Computed values

[PBE0-D3(BJ)//ωB97X-D3(BJ)] electron-attachment-induced fragmentation of vapor-phase ReO2(OH) into ReO(OH)⁻ and neutral O (remark: not checked against measurements): reaction threshold energy from thermochemistry at 0 K = 5.19 eV
[r2SCAN-D4//ωB97X-D3(BJ)] gas-phase electron-impact dissociative ionization InOF + e⁻ → InO⁺ (weakly bound complex) + F + 2e⁻ (remark: not checked against measurements): reaction threshold energy from thermochemistry at 0 K = 13.24 eV
[B2GP-PLYP-D3(BJ)//ωB97X-D3(BJ)] the gas-phase dissociative ionization e⁻ + AlH2(OtBu) → AlH2⁺ + OtBu + 2 e⁻ (remark: not checked against measurements): reaction threshold energy from thermochemistry at 0 K = 12.12 eV
[CCSD(T)//ωB97X-D3(BJ)] the gas-phase dissociative ionization e⁻ + CFBr2I → CFBr2 + I⁺ + 2 e⁻: reaction threshold energy from thermochemistry at 0 K = 12.10 eV
[PBE0-D3(BJ)//ωB97X-D3(BJ)] gas-phase dissociative ionization e⁻ + GaMe2(NCO) → GaMe(NCO)⁺ + CH3 + 2 e⁻ (remark: not checked against measurements): reaction threshold energy from thermochemistry at 0 K = 10.05 eV
[ωB97M-V//ωB97X-D3(BJ)] gas-phase dissociative ionization e⁻ + RhCp(PF3) → RhCp + PF3⁺ + 2 e⁻ (remark: not checked against measurements; a ground state's spin is unsure): reaction threshold energy from thermochemistry at 0 K = 13.15 eV
[CCSD(T)//ωB97X-D3(BJ)] the gas-phase dissociative electron attachment e⁻ + Sb(vinyl)Cl2 → SbCl2 + C2H3⁻ (remark: not checked against measurements): reaction threshold energy from thermochemistry at 0 K = 2.17 eV
[ωB97M-V//ωB97X-D3(BJ)] the gas-phase dissociative electron attachment e⁻ + MoCl3Br2 → MoCl2Br2⁻ + Cl (remark: not checked against measurements): reaction threshold energy from thermochemistry at 0 K = -1.33 eV
[ωB97M-V//ωB97X-D3(BJ)] electron-attachment-induced fragmentation of vapor-phase CFClI2 into CClI2⁻ and neutral F (remark: not checked against measurements): reaction threshold energy from thermochemistry at 0 K = 2.10 eV
[CCSD(T)//ωB97X-D3(BJ)] gas-phase DEA channel Ir(CO)2(NO) + e⁻ → Ir(CO)2 + NO⁻ (remark: not checked against measurements; some of this molecule's thresholds have a large triples correction): reaction threshold energy from thermochemistry at 0 K = 2.10 eV
[B2GP-PLYP-D3(BJ)//ωB97X-D3(BJ)] gas-phase dissociative ionization e⁻ + GaMe(nPr) → Ga(nPr) + CH3⁺ + 2 e⁻ (remark: not checked against measurements): reaction threshold energy from thermochemistry at 0 K = 11.20 eV
[ωB97M-V//ωB97X-D3(BJ)] F⁻ + SrF⁺ ion-pair channel of gas-phase SrF2 under electron impact (remark: not checked against measurements): reaction threshold energy from thermochemistry at 0 K = 7.90 eV
[r2SCAN-D4//ωB97X-D3(BJ)] reaction NbBr3(g) + e⁻ → NbBr2(g) + Br⁻(g) (remark: not checked against measurements): reaction threshold energy from thermochemistry at 0 K = 0.45 eV
[B2GP-PLYP-D3(BJ)//ωB97X-D3(BJ)] the gas-phase dissociative ionization e⁻ + Mo(C2H4)(CO)3 → Mo(C2H4)(CO)2⁺ + CO + 2 e⁻ (remark: not checked against measurements; a ground state's spin is unsure): reaction threshold energy from thermochemistry at 0 K = 9.42 eV
[B2GP-PLYP-D3(BJ)//ωB97X-D3(BJ)] gas-phase ion-pair formation e⁻ + CF3CF=CHF → CF3CFCH⁺ (rearranged) + F⁻ + e⁻, parent molecule: (Z)-1,2,3,3,3-pentafluoropropene (remark: not checked against measurements): reaction threshold energy from thermochemistry at 0 K = 9.58 eV
[ωB97M-V//ωB97X-D3(BJ)] SO⁺ formation from gas-phase SO2 (e⁻ + SO2 → SO⁺ + O + 2e⁻) (remark: not checked against measurements): reaction threshold energy from thermochemistry at 0 K = 15.82 eV